{"formula": "the gas-phase ligand exchange SiBr4 + AlCl3 → SiBr3Cl + AlBrCl2", "xc": "r²SCAN-D4//ωB97X-D3(BJ)", "remark": "not checked against measurements", "activation enthalpy at 298 K (from separated reactants, singlet path) [kJ/mol]": 56.4}
{"formula": "a regular Si-O bond near the interface of amorphous ZrO2 on amorphous SiO2", "case": "1.4 Å into the amorphous SiO2 from interface 1, total charge 0, reaction: Si-O + H2 → Si-H + H-O", "xc": "r²SCAN+rVV10", "remark": "one path at one site in one model; the products have a lower arrangement; not checked against measurements", "energy of the final state relative to the neutral site alone and H2 in the gas [eV]": 2.84}
{"formula": "dissociation of SnH3(NH2) into SnH2(NH2) and H in the gas phase", "xc": "PBE0-D3(BJ)//ωB97X-D3(BJ)", "remark": "not checked against measurements", "bond dissociation energy at 0 K [eV]": 2.95}
{"formula": "clean Si(001)-(2×1)", "case": "reaction SbH3(g) → SbH2* + H* (dissociative adsorption) at the two atoms of one dimer (bare Ge and bare Ge), 2.36 nm² cell", "xc": "rev-vdW-DF2//r²SCAN+rVV10", "remark": "not checked against measurements", "adsorption energy before reaction (negative if bound) [eV]": -0.77, "reaction energy (from the separated reactants to the product) [eV]": -1.74}
{"formula": "unmodified tungsten (110)", "case": "ordered monolayer of the alcohol C4H10O (R-OH → RO* + ½ H2, R = butyl), 4.72 molecules per nm², 1 per cell", "xc": "optB88-vdW on rev-vdW-DF2 geometries", "remark": "not checked against measurements; noisy by about 0.05 eV", "work function of the uncoated surface [eV]": 5.07}
{"formula": "lone Ir atom on a substrate-free pristine 1T-SnS2 single layer", "case": "at the transition state for passing through", "xc": "r²SCAN+rVV10", "distance from the sheet's mid-plane [Å]": 0.22, "Bader charge of Ir [e]": -0.33, "Hirshfeld moment of Ir [μB]": 0.38, "net spin moment [μB]": 1, "shortest Ir-S distance [Å]": 2.12, "shortest Ir-Sn distance [Å]": 2.46}
{"formula": "amorphous indium gallium zinc oxide with an atomic ratio of In:Ga:Zn = 4:2:3", "case": "Ga atom (bonded to 5 O; 3.25 Å from the defect) at an O vacancy holding one H (charge +1; as H on metal; the missing O was bonded to 2 In and 1 Ga; nearest metals Ga at 1.7 Å, In at 2.2 Å, In at 2.3 Å, Zn at 2.7 Å and Zn at 3.5 Å)", "xc": "LAK on r²SCAN geometries", "remark": "such values missed their lab check; a learned potential made the glass", "quadrupole coupling C_Q of ⁷¹Ga [MHz]": 10.3}
{"formula": "amorphous SiO2 with 4.1 OH per nm²", "case": "bis(cyclopentadienyl)ruthenium adsorbed on a full inhibitor layer of acetic acid (bound by AcOH + OH* → C2H3O2* + H2O; 3.4 per nm²), 1.45 nm² cell, gas at 10 Pa", "xc": "transition-state theory on HSE06-D3(BJ)//r²SCAN+rVV10", "remark": "not checked against measurements; one patch of a glass that a learned potential made; the slab has a lower form; with estimated vibrations", "log10 of the equilibrium fractional coverage by the intact molecule, ignoring reactions (250 °C)": -6.5}
{"formula": "the reaction SiHF3* → SiF3* + H* on Ni-terminated δ-Ni2Si(100) (axes b < a < c)", "xc": "harmonic transition-state theory on optB88-vdW//rev-vdW-DF2", "remark": "the same calculation in rev-vdW-DF2 missed its lab check on barriers; it probably has a faster way to split", "log10 of the forward rate constant in s⁻¹ (200 °C)": 12.7, "log10 of the forward rate constant in s⁻¹ (300 °C)": 12.9, "log10 of the forward rate constant in s⁻¹ (400 °C)": 13.0, "log10 of the backward rate constant in s⁻¹ (300 °C, per site at unit coverages)": 11.6, "log10 of the reaction probability per collision from the gas (300 °C)": 0.0}
{"formula": "polar orthorhombic (Pca21) HfO2 with Mg on 6.25% of the cation sites and compensating vacancies on 3.12% of the O sites", "case": "(111) film at +2% biaxial strain, one quasi-random Hf30Mg2O62 cell", "xc": "PBEsol", "remark": "not checked against measurements", "mean static permittivity (at fixed strain)": 25.1, "static permittivity normal to the film (at fixed strain)": 25.1, "mean optical permittivity": 4.98, "static permittivity along the long axis a (at fixed strain)": 21.7, "static permittivity along b (at fixed strain)": 26.7, "static permittivity along the polar axis c (at fixed strain)": 27.0}
{"formula": "gas-phase dissociation Ta(NtBu)F3⁻ → TaF3 + NtBu⁻", "xc": "ωB97M-V//ωB97X-D3(BJ)", "remark": "not checked against measurements", "dissociation energy at 0 K [eV]": 6.12}
{"formula": "the reactant complex of the gas-phase ligand exchange Ni(CH2CHCH2)Cp + AlCl3 → NiCpCl + Al(CH2CHCH2)Cl2", "case": "singlet", "xc": "ωB97X-D3(BJ)", "remark": "spin-contaminated", "Ni-C distance (bond that the reaction breaks) [Å]": 1.98, "Ni-C Mayer bond order (bond that the reaction breaks)": 2.03, "Al-Cl distance (bond that the reaction breaks) [Å]": 2.12, "Al-Cl Mayer bond order (bond that the reaction breaks)": 1.10, "Ni-Cl distance (bond that the reaction forms) [Å]": 3.54, "Ni-Cl Mayer bond order (bond that the reaction forms)": 0.03}
{"formula": "elementary step CH2CHCCH2O* + * → CHCHCCH2O* + H* on Ru(10-15)", "xc": "harmonic transition-state theory on r²SCAN+rVV10//rev-vdW-DF2", "remark": "the same calculation in rev-vdW-DF2 missed its lab check on barriers", "log10 of the forward rate constant in s⁻¹ (200 °C)": 11.8, "log10 of the forward rate constant in s⁻¹ (300 °C)": 12.0, "log10 of the forward rate constant in s⁻¹ (400 °C)": 12.1, "log10 of the backward rate constant in s⁻¹ (300 °C, per site at unit coverages)": 7.2}
{"formula": "gas-phase reaction GeH3(OtBu) → GeH2 + tBuOH", "xc": "transition-state theory on ωB97M(2)//PBE0-D3(BJ)", "remark": "not checked against measurements", "log10 of the high-pressure rate constant in s⁻¹ (200 °C)": -12.8, "log10 of the high-pressure rate constant in s⁻¹ (300 °C)": -8.2, "log10 of the high-pressure rate constant in s⁻¹ (400 °C)": -5.0}
{"formula": "ZrCp(NMe2)3 adsorbed on hydroxylated monoclinic HfO2(-111), with 2.3 terminal OH, 2.3 bridging OH and 2.3 H2O per nm²", "case": "coverage 0.76 per nm², intact", "xc": "r²SCAN+rVV10", "net Bader charge on the adsorbate [e]": 0.07, "vacuum level shift on adsorption [eV]": -0.50}
{"formula": "amorphous indium gallium zinc oxide with an atomic ratio of In:Ga:Zn = 2:3:1", "case": "Ga atom (bonded to 4 O at 1.79 to 1.98 Å), defect-free, quenched sample 1", "xc": "HSE06 on r²SCAN geometries", "remark": "such values missed their lab check; a learned potential made the glass", "quadrupole coupling C_Q of ⁷¹Ga [MHz]": -32.5}
{"formula": "the gas-phase silylation Pt(acac)2 + SiH4 → Pt(SiH3)(acac) + Hacac", "case": "Hacac: acetylacetone (enol), acac: acetylacetonate", "xc": "PW6B95-D3(BJ)//ωB97X-D3(BJ)", "remark": "not checked against measurements; a far lower saddle may exist", "transition-state enthalpy at 298 K (relative to the separated reactants, singlet path, step 1 of 2) [kJ/mol]": 110.7}
{"formula": "rutile TiO2 with 1 Sc for Ti and 1 interstitial H in 8 formula units", "case": "lowest arrangement found, stress-free, space group P1", "xc": "r²SCAN+rVV10", "remark": "not checked against measurements", "share of O in the valence band edge": 0.97, "share of Ti in the conduction band edge": 0.95}
{"formula": "polar orthorhombic (Pca21) Hf0.5Zr0.5O2 with Bi on 12.5% of the cation sites and compensating vacancies on 3.12% of the O sites", "case": "stress-free, one quasi-random Hf14Zr14Bi4O62 cell, uniform polarization reversal with the polar and spacer layers swapping roles", "xc": "HSE06 on r²SCAN+rVV10 geometries", "remark": "not checked against measurements", "switching barrier [meV per formula unit]": 31.1}
{"formula": "electron-impact cracking of BFBr2 gas to BFBr⁺ + Br + 2e⁻", "xc": "r²SCAN-D4//ωB97X-D3(BJ)", "remark": "not checked against measurements", "thermochemical threshold energy at 0 K [eV]": 12.08}
{"formula": "aqueous conversion of [WO2(O2)(OH)]⁻ (trigonal bipyramidal, singlet, ligand bound by 2 O) to [WO2(O2)(OH)(H2O)]⁻ (octahedral, singlet, ligand bound by 2 O)", "case": "balanced by liquid water; ligand, in any protonation state: peroxide", "xc": "ωB97M-V/SMD//B3LYP-D4 with 12 explicit outer waters and a learned potential's vibrations", "remark": "not checked against measurements; unsure by about 10 kJ/mol", "standard Gibbs energy change at 25 °C [kJ/mol]": 11.0}
{"formula": "reaction Mo(Cp)* → Mo(cyclo[CCHCHCHCH])* + H* on Mo(111)", "xc": "optB88-vdW//rev-vdW-DF2", "remark": "this method puts whole depositions too far uphill", "reaction energy (each species adsorbed separately) [eV]": 0.32}
{"formula": "lone Ca atom on a substrate-free pristine 1T-SnS2 single layer", "case": "where it lands", "xc": "r²SCAN+rVV10", "Bader charge of Ca [e]": 1.50, "Hirshfeld moment of Ca [μB]": 0.00, "net spin moment [μB]": 0, "shortest Ca-S distance [Å]": 2.66, "shortest Ca-Sn distance [Å]": 3.04}
{"formula": "amorphous In-Ga-Zn oxide (In:Ga:Zn = 5:1:6)", "case": "O atom (neighbours Zn at 1.95 Å (which has 4 O), Zn at 1.98 Å (4 O), Zn at 2.04 Å (5 O), In at 2.21 Å (4 O); 3.39 Å from the defect) at an O vacancy (charge +1; the missing O was bonded to 1 In, 1 Ga and 2 Zn; nearest metals Ga at 1.9 Å, In at 2.0 Å, Zn at 2.0 Å, Zn at 2.8 Å and Zn at 2.9 Å)", "xc": "r2SCAN", "remark": "a learned potential made the glass; it may ionize in a larger cell; this form is never the stable one in HSE06", "net s spin on the atom (in its PAW sphere) [electrons]": 0.004, "net p spin on the atom (in its PAW sphere) [electrons]": 0.043}
{"formula": "hcp Ru(0001) / about 10 Å of melt-quenched Ta / hcp Ru(0001) junction", "case": "the lowest in energy of 3 small samples, listed from the bottom up, close-packed rows parallel", "xc": "r2SCAN", "remark": "this method missed its lab check; a learned potential made the glass; it has moments that may be an artifact", "rigid work of separation (at the weakest rigid cut) [J/m²]": 5.16, "rigid work of separation (between the lower Ru and the Ta) [J/m²]": 5.71, "rigid work of separation (between the Ta and the upper Ru) [J/m²]": 5.67}
{"formula": "the gas-phase dissociation GaMe2(OtBu)⁻ → GaMe2⁻ + OtBu", "xc": "ωB97M-V//ωB97X-D3(BJ)", "remark": "not checked against measurements; the ion is at best metastable", "dissociation energy at 0 K [eV]": 3.13}
{"formula": "gaseous Ta(SH)2", "case": "name: bis(sulfanyl)tantalum", "xc": "binary-encounter-Bethe (BEB) theory on Hartree-Fock orbitals with an ωB97M-V threshold", "remark": "not checked against measurements; Hartree-Fock's electronic state may differ from DFT's; a ground state's spin is unsure", "peak total electron-impact ionization cross section [Å²]": 13.2, "electron energy at the peak of the ionization cross section [eV]": 60}
{"formula": "gas-phase reaction CH3N(CH3)CH2CH2NCH2 → CH3N(CH3)CH2CH2 + CH2N", "xc": "RPBE//PBE0-D3(BJ)", "remark": "not checked against measurements", "reaction enthalpy at 298 K [kJ/mol]": 258.6}
{"formula": "amorphous Si2N2O with NH2, OH and NH surface densities of 1.7, 3.4 and 3.4 nm⁻², respectively", "case": "etch step (*NH)2(*O)Si(OH) + H2O(g) → (*NH)(*O)Si(OH)2 + *NH2 (H2O breaking the Si-N back bond), at the Si that starts bonded to O at 1.62, O at 1.66, N at 1.70 and N at 1.73 Å, whose 1.73 Å bond breaks, 1.18 nm² cell", "xc": "HSE06-D3(BJ)//r²SCAN+rVV10", "remark": "one patch of a glass that a learned potential made; one site of one small amorphous model; the surface is metastable, as it has a lower form", "calculated gap of the thin slab with its surface states (before the step) [eV]": 5.19, "highest occupied level of the slab (before the step, relative to vacuum) [eV]": -6.25, "lowest unoccupied level of the slab (before the step, relative to vacuum) [eV]": -1.06}
{"formula": "wurtzite ZnO with Cd on 16.7% of the cation sites", "case": "stress-free, one quasi-random Zn40Cd8O48 cell, lowest unconstrained path found for polarization reversal in 48 formula units", "xc": "HSE06 on r²SCAN+rVV10 geometries", "calculated band gap (at the transition state) [eV]": 2.2}
{"formula": "the reaction IrF5* → IrF4* + F* on Al/Ir-terminated IrAl(110)", "xc": "r²SCAN+rVV10//rev-vdW-DF2", "remark": "this method puts whole depositions too far uphill", "reaction energy (each species adsorbed separately) [eV]": -1.19}
{"formula": "tantalum disilicide", "sg": "P6_222, No. 180", "case": "substitutional O (O_Si) in the off-centre configuration", "xc": "r2SCAN", "remark": "not checked against measurements", "formation energy relative to that of O's most stable site (extreme Ta-rich limit, where a native defect costs no energy) [eV]": 0.00, "formation energy relative to that of O's most stable site (extreme Si-rich limit, where a native defect costs no energy) [eV]": 3.03, "formation energy relative to that of O's most stable site (chemical potentials midway between their two extremes) [eV]": 0.25}